A Ga atom (bonded to 5 O; 3.47 Å from the defect) at an O vacancy holding one H (charge +1; as H on metal; the missing O was bonded to 4 Ga; nearest metals Ga at 1.8 Å, Ga at 2.1 Å, Ga at 2.2 Å, Ga at 2.3 Å and Ga at 3.4 Å) in Ga2O3 with an amorphous structure was studied in LAK on r²SCAN geometries (remark: such values missed their lab check; a learned potential made the glass), where its ⁷¹Ga NMR quadrupolar coupling parameter C_Q equals 9.8 MHz. Within LAK on r²SCAN geometries, a Ga atom (with a share of the trapped electrons; neighbours O at 1.84, 1.87 and 1.87 Å; nearest metal Ga at 2.44 Å; 1.49 Å from the defect) at an O vacancy (charge 0; the missing O was bonded to 3 Ga; nearest metals Ga at 1.5 Å, Ga at 1.6 Å, Ga at 2.2 Å, Ga at 3.4 Å and Ga at 3.7 Å) in a-GaZnO (Ga:Zn = 5:1) (remark: such values missed their lab check; a learned potential made the glass) is found to have a ⁷¹Ga NMR quadrupolar coupling parameter C_Q of 14.0 MHz and an electric field gradient asymmetry parameter of 0.67. Within r²SCAN, a Ga atom (bonded to 5 O; to 6 O without the defect; 3.66 Å from the defect) at an O vacancy holding one H (charge +1; as H on metal; the missing O was bonded to 1 In and 2 Ga; nearest metals Ga at 2.1 Å, Ga at 2.4 Å, In at 2.7 Å, Zn at 3.2 Å and Zn at 3.2 Å) in amorphous In-Ga-Zn oxide (In:Ga:Zn = 2:1:2) (remark: such values missed their lab check; a learned potential made the glass) is found to have a ⁷¹Ga NMR quadrupolar coupling parameter C_Q of -13.2 MHz and an electric field gradient asymmetry parameter of 0.35. A Ga atom (bonded to 4 O; 3.26 Å from the defect) at an O vacancy holding one H (charge +1; as H on metal; the missing O was bonded to 1 In and 3 Zn; nearest metals Zn at 1.8 Å, Zn at 2.0 Å, In at 2.2 Å, Zn at 2.6 Å and Ga at 3.3 Å) in amorphous InGaZnO4 was studied in HSE06 on r²SCAN geometries (remark: such values missed their lab check; a learned potential made the glass; the sign means little, as η is near 1), where its ⁷¹Ga NMR quadrupolar coupling parameter C_Q equals 11.1 MHz.